First-principles data

We ran DFT (r2SCAN) on an In atom (neighbours O at 2.10, 2.17, 2.21, 2.30 and 2.57 Å; nearest metal Zn at 3.05 Å; 1.95 Å from the defect) with the most spin in its sphere at an O vacancy holding one H (charge 0; as H on metal; the missing O was bonded to 2 In and 1 Zn; nearest metals In at 2.0 Å, In at 2.0 Å, Zn at 2.2 Å, Ga at 2.9 Å and Ga at 3.0 Å) in amorphous form of InGaZnO4 (remark: not checked against measurements; a learned potential made the glass; it may ionize in a larger cell; this method's Ga and In couplings were 30 to 70% too small in two measured radicals; the isotropic part lacks core polarization; this form is never the stable one in HSE06) and found that its A_iso(¹¹⁵In) is 2542 MHz, its ¹¹⁵In HFCC (smallest-magnitude principal component) is 2477 MHz, its principal ¹¹⁵In hyperfine coupling constant of intermediate magnitude is 2482 MHz and its strongest principal hyperfine coupling to the indium-115 nucleus is 2667 MHz.